Simulation summary

HSE06 hybrid DFT predicts that a pair made of the hydrogen interstitial and the silicon vacancy in zinc-blende SiGe (an ordered alloy, charge -1, spin 1, about C3v symmetry, nucleus: Ge with 4 Si at 2.40 Å, 4.06 Å from the atom with the most spin, mean of 3 alike) (remark: the isotropic part lacks core polarization) has a smallest-magnitude principal value of the ⁷³Ge hyperfine tensor of -2.98 MHz, a ⁷³Ge A-tensor principal component (second largest in magnitude) of -3.08 MHz and a ⁷³Ge A-tensor eigenvalue of largest magnitude of -5.26 MHz.